First-principles data

r²SCAN+rVV10 gives Si₈Te₅₂S₄₀ glass (remark: a learned potential made the glass) a density of 4.300 g/cm³, a Young's modulus of 17.8 GPa, a mean coordination of 2.28, a mean bond length of 2.483 Å and a formation energy of -0.0483 eV/atom. r²SCAN+rVV10 predicts that B₀.₅Si₀.₃₉Al₀.₁₁O₀.₉₅₆N₀.₄₉₃ glass (remark: a learned potential made the glass) has a density of 2.318 g/cm³, a Young's modulus of 92.5 GPa, a mean coordination of the cations of 3.49, a mean bond length of 1.574 Å and a formation energy of -2.09 eV/atom.